At the DFT (r2SCAN) level, Ba2InO3Cl (P4/nmm, no. 129) shows an electron occupation of the 5p subshell per barium atom of 5.9, a barycentre of the filled part of the Ba 5p band referenced to the valence band edge Ev of -10.98 eV, an electron occupation of the 5s subshell per indium atom of 0.6, a barycentre of the filled part of the In 5s band referenced to the valence band edge Ev of -4.91 eV, an electron occupation of the 5p subshell per indium atom of 0.8 and a barycentre of the filled part of the In 5p band referenced to the valence band edge Ev of -2.81 eV.

At the DFT (r2SCAN) level, Cu2AgAu (Fm-3m) shows a formation energy of 0.0 eV per atom.

According to r²SCAN+rVV10, δ-germanium disulfide (I41/acd, no. 142) has a first-order pressure coefficient of the electronic gap of -80.5 meV/GPa, a computed band-gap deformation potential dE_g/d ln V of 1.31 eV, a computed logarithmic volume derivative of the minimum direct bandgap of 1.38 eV and a B of 16.2 GPa. As measured, GeS2 (amorphous) has a bulk modulus of 13.5 GPa.

At the DFT (r2SCAN) level, RhPd14Cu (Amm2, no. 38) shows a plasma frequency of 4.80 eV, a root-mean-square Fermi velocity of 3.53 ×10⁵ m/s, a λ × ρ0 of 9.89 ×10⁻¹⁶ Ω m², a smallest intraband plasma frequency of 4.20 eV, a highest plasma frequency ωp in any direction of 5.12 eV and a ρ × λ (best axis) of 8.37 ×10⁻¹⁶ Ω m².

At the r²SCAN shifted to the HSE06 gap+SOC level, Cs4Cd2PbSn (Amm2, no. 38) shows a computed onset–gap separation (E_onset − E_gap) of 0.27 eV, a photon energy at which the direct absorption coefficient reaches 10 μm⁻¹ of 1.43 eV, an α at 589 nm (direct transitions only) of 52 per μm and a η_max of an ideal 0.5 μm thick solar cell (direct transitions only) of 17.6 %.

At the DFT (r2SCAN) level, NaYCu2P2 (P-3m1, no. 164) shows a spectral position of the reflectivity minimum of 420 nm and a reflectivity at the dip wavelength of 31 %.

According to DFT (r2SCAN), Ce2Ir5B4 (Fmmm, no. 69) has a NN Ir–B separation of 2.13 Å and a NN Ce–B separation of 3.04 Å.

At the r²SCAN+rVV10 level, Na3MnCr2Te6 (C2/m, no. 12) shows a magnetization of 0.37 T and a spin polarization at EF of 92 %.

At the DFT (r2SCAN) level, NiPd4Pt2 (Cmmm, no. 65) shows a NN Ni–Pd separation of 2.57 Å, a nearest-neighbour Pt–Pt distance of 2.65 Å and a nearest-neighbour Pd–Pd distance of 2.73 Å.

At the DFT (r2SCAN) level, Rb2KCdF6 (P-1, no. 2) shows a magnetization of 0.062 T and a spin polarization at EF of -100 %.

According to DFT (r2SCAN), Ti2MnNiPt2Al2 (P-4m2, no. 115) has a computed band gap of 0.0 eV.

According to hybrid DFT (HSE06), C10H8Cl2Cu2N2 (P-1, no. 2) has a computed band gap of 2.5 eV.